Calculated properties

compound; system; functional; remark; result
NF3 adsorbed at the bare (-111) face of monoclinic HfO2; 0.76 intact molecules per nm²; r2SCAN+rVV10; "not checked against measurements; at best metastable, as a reacted form is lower in r2SCAN+rVV10"; adsorption energy (negative if bound) -0.51 eV
H2O2 on free-standing single-layer h-BN; 0.74 intact molecules per nm²; r2SCAN+rVV10; not checked against measurements; adsorption energy (negative if bound) -0.23 eV
atomic F coadsorbed with 6.2 preadsorbed I atoms per nm² on Mo(110); 1.12 nm² surface supercell; r2SCAN+rVV10//rev-vdW-DF2; the same calculation in rev-vdW-DF2 missed its lab check on clean surfaces; "adsorption energy (negative if bound) -4.77 eV; change in adsorption energy from the clean surface (positive if weaker) 0.37 eV"
RuI3/RuSi(110) (CsCl-type, Ru/Si-terminated); -; RPBE//rev-vdW-DF2; the same calculation in rev-vdW-DF2 missed its lab check; "adsorption energy (negative if bound) -3.40 eV; formation energy (against Ru(s), HI(g) and H2(g)) -2.23 eV"
adsorption system of PH3 on hydroxylated Al2O3(0001) (α phase), 15.3 bridging OH nm^-2; 0.73 intact molecules per nm²; RPBE-D3//r2SCAN+rVV10; not checked against measurements; adsorption energy (negative if bound) -0.33 eV
SiPh(OMe)3 adsorbed on Si(100)-(2×1), with one OH and one H on each dimer, and every OH on the same side of the row; 0.42 intact molecules per nm²; HSE06-D3//r2SCAN+rVV10; not checked against measurements; adsorption energy (negative if bound) -0.99 eV
H2O on the bare NiO(100) surface; 0.73 intact molecules per nm²; r2SCAN+rVV10; "not checked against measurements; no Hubbard U"; adsorption energy (negative if bound) -0.74 eV
aniline inhibitor adsorbed on uncovered Cu(111); 1.14 intact molecules per nm²; rev-vdW-DF2; the same calculation in r2SCAN+rVV10 missed its lab check; adsorption energy (negative if bound) -0.91 eV
Zr(NMe2)4 adsorbed on bare InP(110); coverage 0.68 per nm², intact; HSE06-D3//r2SCAN+rVV10; the same calculation in r2SCAN+rVV10 missed its lab check; adsorption energy (negative if bound) -2.41 eV
ZrCp(NMe2)3 adsorbed on bare Ge(100), with buckled dimers (p(2×2)); coverage 0.78 per nm², intact; HSE06-D3//r2SCAN+rVV10; the same calculation in r2SCAN+rVV10 missed its lab check; adsorption energy (negative if bound) -2.23 eV
Ni(Me-amd)2 adsorbed on Ni(111); Me-amd: N,N'-dimethylacetamidinate; optB88-vdW//rev-vdW-DF2; the same calculation in rev-vdW-DF2 missed its lab check; "adsorption energy (negative if bound) -3.37 eV; formation energy (against Ni(s), CH4(g), NH3(g) and H2(g)) 6.84 eV"
Ni(tmeda)Cl2 adsorbed on Ni-terminated δ-Ni2Si(100) (axes b < a < c); tmeda: tetramethylethylenediamine; optB88-vdW//rev-vdW-DF2; the same calculation in rev-vdW-DF2 missed its lab check; "adsorption energy (negative if bound) -2.69 eV; formation energy (against Ni(s), CH4(g), NH3(g), HCl(g) and H2(g)) 2.18 eV"
SbCl3 adsorbed on the α-cristobalite SiO2 (101) surface (4.9 single silanols nm⁻²); 0.61 intact molecules per nm²; r2SCAN+rVV10; this method missed its lab check; adsorption energy (negative if bound) -0.68 eV
RuCp2 adsorbed on Ru(0001) precovered with 7.5 H per nm²; 1.59 nm² surface supercell; optB88-vdW//rev-vdW-DF2; the same calculation in rev-vdW-DF2 missed its lab check on clean surfaces; "adsorption energy (negative if bound) -1.02 eV; change in adsorption energy from the clean surface (positive if weaker) 0.07 eV"
O adatom on GaN(0001) with 3/4 of the top-layer Ga atoms capped by NH2 and 1/4 by NH3; areal density of adsorbates: 0.95 nm⁻²; HSE06-D3//r2SCAN+rVV10; "not checked against measurements; the slab has an unscreened polarization field"; "adsorption energy (negative if bound) -2.75 eV; adsorption energy (against half a free O2 molecule) -0.04 eV"
thiophene adsorbed on bare NiAl(110); 1.08 intact molecules per nm²; rev-vdW-DF2; the same calculation in r2SCAN+rVV10 missed its lab check; adsorption energy (negative if bound) -0.62 eV